Simulation summary

formula; case; theory; remark; ΔE_seg for the most stable segregation site, bulk Ir substitutional reference (negative = attractive) [eV]
fcc Ir symmetric tilt Σ5 (210)/[001] GB with S solute; one solute atom per 0.83 nm²; r2SCAN; this method missed its lab check; -2.00